Calculated properties

| formula | space group | case | method | remark | result |
|---|---|---|---|---|---|
| As1 Sc1 Y1(001) surface | No. 129 | 15.5 Å thick film | DFT (r2SCAN) | - | electronic density of states near the Fermi level (within about 0.2 eV) 0.875 states/eV per atom |
| Ba1 Cu1 Sn3 | No. 107 | - | MACE-MPA-0 (machine-learned potential) | without LO-TO splitting | highest-frequency Γ mode without LO–TO splitting 165 cm⁻¹ |
| Al9 Pd13 | No. 164 | In incorporated on the Al sublattice (In(Al)) (site 1 of 3), sublattice concentration 1/18 | hybrid DFT (HSE06) | - | electronic density of states near the Fermi level (within about 0.4 eV) 0.237 states/eV per atom |
| Mg3PdZn | - | (110) film, about 9 Å thick (on the ordered crystal's own axes) | mBEEF | - | work function Φ 3.66 eV |
| C1 Cr1 Mo2 N2(11-20) surface | No. 187 | 4.2 Å thick film | r2SCAN+rVV10 | - | E_surf 3.21 J/m2 |
| Bi1 La6 O12 | No. 148 | - | DFT (PBEsol) | - | lattice parameter a 10.38 Å; unit-cell edge length c 9.886 Å |
| wolframite-type InVO4 | P2/c | Hg substituting for In, 1 in 4 | hybrid DFT (HSE06) | doubtful: a hybrid seldom loses a moment, so this one has probably kept a false state from its start | calculated largest energy gap near the Fermi level 2.437 eV; calculated E_gap (HOMO-LUMO) 0.000 eV; cell spin magnetic moment 0.000 μ_B; maximum local spin moment 0.000 μ_B |
| Hf2Ni3Cu4 | C2/m | Sc substituting for Hf, 1 in 8 | DFT (r2SCAN) | - | lattice parameter a 4.738 Å; unit-cell edge length b 8.173 Å; unit-cell edge length c 6.282 Å; mean distance between the dopant and its 15 nearest neighbours 2.829 Å; ΔV_atom/V_atom 0.051 % |